Calculated properties

Ge1 N4 Si2 (space group P2<sub>1</sub>/m), (010) surface plane, film thickness 7.4 Å | MACE-MPA-0 (machine-learned potential) | specific surface energy: 2.29 J/m^2
Ge6 Hf1 Ta2 (space group C222), (001) surface plane, film thickness 13.7 Å | GGA-PBEsol | work function Φ: 4.32 eV